First-principles data

Within LAK, Ga substituting for Si (next to 6 Co, 1 Pd and 6 Si) in Co3PdSi4 (R3) (25% Ga) (remark: doubtful: the average over energy may be far from the value at the Fermi level itself, and can even change the other way) is found to have a density of states within about 0.4 eV of the Fermi level of 0.350 states/eV per atom.

Within DFT (r2SCAN), a neutral P vacancy in ZrP (Fm-3m) (32-atom cell) is found to have a density of states within about 0.4 eV of the Fermi level of 0.469 states/eV per atom.

body-centered cubic niobium metal was studied in WC, where its density of states within about 0.4 eV of the Fermi level equals 1.370 states/eV per atom.

Within DFT (PBEsol), Ta substituting for Sc in ScCuSi (P31m) (site fraction 1/9) is found to have a density of states within about 0.4 eV of the Fermi level of 0.304 states/eV per atom.

ZnMn2Se4 (Fd-3m) was studied in DFT (PBEsol), where its density of states within about 0.4 eV of the Fermi level equals 0.557 states/eV per atom, its spin polarisation near the Fermi level equals 18.11 % and its largest spin moment on one atom equals 3.531 μB.

Within DFT (PBE), a neutral Sb vacancy in rhombohedral Sb (R-3m) (32-atom cell) is found to have a density of states within about 0.4 eV of the Fermi level of 0.337 states/eV per atom.

Within r²SCAN+rVV10, Sn substituting for Al in PtCuAl4 (I422) (site fraction 1/16) is found to have a density of states within about 0.4 eV of the Fermi level of 0.329 states/eV per atom.

Within DFT (r2SCAN), La4Mn7CoGe4 (R3m) is found to have a density of states within about 0.4 eV of the Fermi level of 0.764 states/eV per atom, a spin polarisation near the Fermi level of 1.75 % and a largest spin moment on one atom of 2.275 μB.